| compound | system | method | remark | ¹¹⁵In NMR quadrupolar coupling parameter C_Q [MHz] |
|---|---|---|---|---|
| amorphous InGaZnO4 of low density (5.53 g/cm³) | In atom (bonded to 5 O at 2.10 to 2.18 Å), defect-free, quenched sample 2 | r²SCAN with semicore states | such values missed their lab check, which had only other elements; a learned potential made the glass | 191 |